NH₂ overlayer on Cu(111), simulation cell of 0.9 nm² in the surface plane; RPBE//rev-vdW-DF2 (remark: lies above a mixture of thinner and denser layers in rev-vdW-DF2); average formation energy per adsorbate with respect to NH₃ and H₂ gases, 10.0 adsorbates/nm²: 0.82 eV
an adlayer of OH on Si-terminated C49-TiSi2(021) (axes a < c < b), 1.36 nm² cell; optB88-vdW//rev-vdW-DF2 (remark: not checked against measurements); average formation energy per adsorbate with respect to H₂O and H₂ gases, 0.7 adsorbates/nm²: -1.37 eV; average formation energy per adsorbate with respect to H₂O and H₂ gases, 2.2 adsorbates/nm²: -1.34 eV; average formation energy per adsorbate with respect to H₂O and H₂ gases, 3.7 adsorbates/nm²: -1.29 eV; average formation energy per adsorbate with respect to H₂O and H₂ gases, 5.9 adsorbates/nm²: -1.24 eV; average formation energy per adsorbate with respect to H₂O and H₂ gases, 7.4 adsorbates/nm²: -1.23 eV
layer of I adatoms on Si-terminated RhSi (011) (MnP-type, axes b < a < c), simulation cell of 1.58 nm² in the surface plane; optB88-vdW//rev-vdW-DF2 (remark: not checked against measurements; lies above a mixture of thinner and denser layers in rev-vdW-DF2); average formation energy per adsorbed species at 8.2 per square nanometre, relative to I2 in the gas phase: -1.19 eV; average formation energy per adsorbed species at 8.8 per square nanometre, relative to I2 in the gas phase: -1.11 eV
atomic O adlayer on Al-terminated Al₃Ti(110), simulation cell of 1.4 nm² in the surface plane; RPBE//rev-vdW-DF2 (remark: not checked against measurements; the surface itself rearranges; lies above a mixture of thinner and denser layers in rev-vdW-DF2; may be far too high, as forms that rebuild the surface were set aside); average formation energy per adsorbed species at 12.9 per square nanometre, relative to O₂ in the gas phase: -3.82 eV; average formation energy per adsorbed species at 15.0 per square nanometre, relative to O₂ in the gas phase: -3.83 eV; average formation energy per adsorbed species at 17.1 per square nanometre, relative to O₂ in the gas phase: -3.83 eV
an adlayer of atomic C on Si-terminated hexagonal MoSi2(10-11), 1.07 nm² cell; r2SCAN+rVV10//rev-vdW-DF2 (remark: not checked against measurements); average formation energy per adsorbate with respect to CH₄ and H₂ gases, 0.9 adsorbates/nm²: 1.67 eV
an adlayer of OH on Si-terminated TiSi(210) (axes b < c < a), 0.97 nm² cell; rev-vdW-DF2 (remark: not checked against measurements; at best metastable in rev-vdW-DF2; lies above a mixture of thinner and denser layers in rev-vdW-DF2); average formation energy per adsorbate with respect to H₂O and H₂ gases, 12.3 adsorbates/nm²: -0.84 eV
CH₃C(ads) on NiSi(111), mixed Ni–Si termination, simulation cell of 1.16 nm² in the surface plane; optB88-vdW//rev-vdW-DF2 (remark: not checked against measurements; the surface itself rearranges); average formation energy per adsorbate with respect to CH₄ and H₂ gases, 6.9 adsorbates/nm²: 1.81 eV; average formation energy per adsorbate with respect to CH₄ and H₂ gases, 8.6 adsorbates/nm²: 2.00 eV; average formation energy per adsorbate with respect to CH₄ and H₂ gases, 9.5 adsorbates/nm²: 2.12 eV; average formation energy per adsorbate with respect to CH₄ and H₂ gases, 10.4 adsorbates/nm²: 2.27 eV
atomic O adsorbed on Ni-terminated δ-Ni₂Si(100) (axes b < a < c), simulation cell of 1.05 nm² in the surface plane; r2SCAN+rVV10//rev-vdW-DF2 (remark: not checked against measurements; the surface itself rearranges; may be too high, as it was run without spin; may be far too high, as forms that rebuild the surface were set aside); average formation energy per adsorbed species at 12.4 per square nanometre, relative to O₂ in the gas phase: -2.59 eV; average formation energy per adsorbed species at 13.4 per square nanometre, relative to O₂ in the gas phase: -2.52 eV
Al/Co(0001) adlayer system with atomic Al, simulation cell of 0.85 nm² in the surface plane; optB88-vdW//rev-vdW-DF2 (remark: not checked against measurements); average formation energy per adsorbate at a coverage of 1.2 nm⁻², relative to bulk Al: -0.41 eV; average formation energy per adsorbate at a coverage of 9.4 nm⁻², relative to bulk Al: -0.79 eV; average formation energy per adsorbate at a coverage of 11.8 nm⁻², relative to bulk Al: -0.75 eV; average formation energy per adsorbate at a coverage of 14.1 nm⁻², relative to bulk Al: -0.74 eV; average formation energy per adsorbate at a coverage of 15.3 nm⁻², relative to bulk Al: -0.69 eV; average formation energy per adsorbate at a coverage of 18.8 nm⁻², relative to bulk Al: -0.32 eV
an adlayer of MeCp on Ir(211), 1.09 nm² cell; rev-vdW-DF2 (remark: not checked against measurements); average formation energy per adsorbate with respect to CH₄ and H₂ gases, 0.9 adsorbates/nm²: 3.53 eV; average formation energy per adsorbate with respect to CH₄ and H₂ gases, 1.8 adsorbates/nm²: 3.67 eV; average formation energy per adsorbate with respect to CH₄ and H₂ gases, 2.7 adsorbates/nm²: 3.94 eV
CH(ads) on CoSi(100), mixed Co–Si termination, simulation cell of 1.17 nm² in the surface plane; optB88-vdW//rev-vdW-DF2 (remark: not checked against measurements); average formation energy per adsorbate with respect to CH₄ and H₂ gases, 0.9 adsorbates/nm²: 1.26 eV; average formation energy per adsorbate with respect to CH₄ and H₂ gases, 3.4 adsorbates/nm²: 1.28 eV; average formation energy per adsorbate with respect to CH₄ and H₂ gases, 5.1 adsorbates/nm²: 1.33 eV; average formation energy per adsorbate with respect to CH₄ and H₂ gases, 6.8 adsorbates/nm²: 1.63 eV; average formation energy per adsorbate with respect to CH₄ and H₂ gases, 10.2 adsorbates/nm²: 1.91 eV
RuSi(110) surface in the CsCl structure, terminated by Ru and Si together, with adsorbed H atoms, simulation cell of 0.97 nm² in the surface plane; optB88-vdW//rev-vdW-DF2 (remark: not checked against measurements); average formation energy per adsorbed species at 1.0 per square nanometre, relative to H₂ in the gas phase: -0.19 eV; average formation energy per adsorbed species at 4.1 per square nanometre, relative to H₂ in the gas phase: -0.25 eV; average formation energy per adsorbed species at 6.2 per square nanometre, relative to H₂ in the gas phase: -0.18 eV; average formation energy per adsorbed species at 8.2 per square nanometre, relative to H₂ in the gas phase: -0.15 eV; average formation energy per adsorbed species at 10.3 per square nanometre, relative to H₂ in the gas phase: -0.15 eV; average formation energy per adsorbed species at 12.3 per square nanometre, relative to H₂ in the gas phase: -0.13 eV
HCOO overlayer on Mo(321), simulation cell of 1.11 nm² in the surface plane; rev-vdW-DF2; mean formation energy per adsorbate at 0.9 per nm², referenced to H₂O(g), CH₄(g) and H₂(g): -0.43 eV; mean formation energy per adsorbate at 2.7 per nm², referenced to H₂O(g), CH₄(g) and H₂(g): -0.47 eV; mean formation energy per adsorbate at 3.6 per nm², referenced to H₂O(g), CH₄(g) and H₂(g): -0.37 eV; mean formation energy per adsorbate at 5.4 per nm², referenced to H₂O(g), CH₄(g) and H₂(g): -0.20 eV; mean formation energy per adsorbate at 8.1 per nm², referenced to H₂O(g), CH₄(g) and H₂(g): 0.17 eV; mean formation energy per adsorbate at 9.0 per nm², referenced to H₂O(g), CH₄(g) and H₂(g): 0.36 eV
adlayer of atomic Sc on Sc/Si-terminated ScSi(010) (axes c < a < b), simulation cell of 1.16 nm² in the surface plane; r2SCAN+rVV10//rev-vdW-DF2 (remark: not checked against measurements; lies above a mixture of thinner and denser layers in rev-vdW-DF2); average formation energy per adsorbate at a coverage of 8.6 nm⁻², relative to bulk Sc: 0.27 eV
Al(CH₃) overlayer on Pt(111), simulation cell of 1.29 nm² in the surface plane; RPBE//rev-vdW-DF2 (remark: not checked against measurements); ΔE_f per adsorbate at 0.8 nm^-2 vs. Al(s), CH₄(g), H₂(g), mean: -1.54 eV; ΔE_f per adsorbate at 3.1 nm^-2 vs. Al(s), CH₄(g), H₂(g), mean: -1.45 eV; ΔE_f per adsorbate at 4.7 nm^-2 vs. Al(s), CH₄(g), H₂(g), mean: -1.37 eV; ΔE_f per adsorbate at 6.2 nm^-2 vs. Al(s), CH₄(g), H₂(g), mean: -1.28 eV; ΔE_f per adsorbate at 7.8 nm^-2 vs. Al(s), CH₄(g), H₂(g), mean: -1.04 eV; ΔE_f per adsorbate at 8.6 nm^-2 vs. Al(s), CH₄(g), H₂(g), mean: -0.90 eV
layer of adsorbed NH₂ on silicon-terminated CoSi₂ (111), simulation cell of 1.12 nm² in the surface plane; RPBE//rev-vdW-DF2 (remark: not checked against measurements; the surface itself rearranges; at best metastable in rev-vdW-DF2); average formation energy per adsorbate with respect to NH₃ and H₂ gases, 13.5 adsorbates/nm²: 0.24 eV
adlayer of MoCp on Si-terminated Mo3Si(110), simulation cell of 2.03 nm² in the surface plane; optB88-vdW//rev-vdW-DF2 (remark: not checked against measurements); ΔE_f per adsorbate at 3.9 nm^-2 vs. Mo(s), CH₄(g), H₂(g), mean: 4.92 eV
an adlayer of NH on Si-terminated NbSi2(10-12), 1.53 nm² cell; rev-vdW-DF2 (remark: not checked against measurements); average formation energy per adsorbate with respect to NH₃ and H₂ gases, 0.7 adsorbates/nm²: -1.03 eV
atomic F adlayer on the Si-terminated ZrSi₂(021) surface (c < a < b), simulation cell of 0.92 nm² in the surface plane; RPBE//rev-vdW-DF2 (remark: not checked against measurements; the surface itself rearranges; may be far too high, as forms that rebuild the surface were set aside); average formation energy per adsorbed species at 15.3 per square nanometre, relative to F₂ in the gas phase: -3.68 eV; average formation energy per adsorbed species at 17.5 per square nanometre, relative to F₂ in the gas phase: -3.61 eV; average formation energy per adsorbed species at 18.6 per square nanometre, relative to F₂ in the gas phase: -3.57 eV
acac adlayer/CoAl(110) (Al/Co termination), 1.6 nm² cell, acac: acetylacetonate; r2SCAN+rVV10//rev-vdW-DF2 (remark: not checked against measurements; the program warned about an electronic state; the slab's lower magnetic state isn't used); mean formation energy per adsorbate at 0.6 per nm², referenced to CH₄(g), H₂O(g) and H₂(g): 3.97 eV; mean formation energy per adsorbate at 1.9 per nm², referenced to CH₄(g), H₂O(g) and H₂(g): 3.94 eV
CH₃O on Si-terminated t-WSi₂(112), simulation cell of 1.24 nm² in the surface plane; r2SCAN+rVV10//rev-vdW-DF2 (remark: not checked against measurements; the surface itself rearranges); mean formation energy per adsorbate at 5.6 per nm², referenced to CH₄(g), H₂O(g) and H₂(g): -0.25 eV; mean formation energy per adsorbate at 6.4 per nm², referenced to CH₄(g), H₂O(g) and H₂(g): -0.20 eV; mean formation energy per adsorbate at 7.2 per nm², referenced to CH₄(g), H₂O(g) and H₂(g): -0.12 eV; mean formation energy per adsorbate at 8.0 per nm², referenced to CH₄(g), H₂O(g) and H₂(g): -0.05 eV; mean formation energy per adsorbate at 9.6 per nm², referenced to CH₄(g), H₂O(g) and H₂(g): 0.17 eV
layer of adsorbed OH on silicon-terminated NiSi₂ (111), simulation cell of 1.15 nm² in the surface plane; optB88-vdW//rev-vdW-DF2 (remark: not checked against measurements); average formation energy per adsorbate with respect to H₂O and H₂ gases, 0.9 adsorbates/nm²: -1.21 eV; average formation energy per adsorbate with respect to H₂O and H₂ gases, 3.5 adsorbates/nm²: -1.21 eV; average formation energy per adsorbate with respect to H₂O and H₂ gases, 5.2 adsorbates/nm²: -1.17 eV; average formation energy per adsorbate with respect to H₂O and H₂ gases, 7.8 adsorbates/nm²: -1.12 eV
EtCp overlayer on the (101̄5) face of ruthenium, simulation cell of 1.69 nm² in the surface plane; rev-vdW-DF2 (remark: not checked against measurements; a forced packing, past saturation); average formation energy per adsorbate with respect to CH₄ and H₂ gases, 4.7 adsorbates/nm²: 6.04 eV
CHC(ads) on TiN(100), mixed N–Ti termination, simulation cell of 1.07 nm² in the surface plane; rev-vdW-DF2 (remark: not checked against measurements; at best metastable in rev-vdW-DF2; a forced packing, past saturation); average formation energy per adsorbate with respect to CH₄ and H₂ gases, 11.2 adsorbates/nm²: 4.92 eV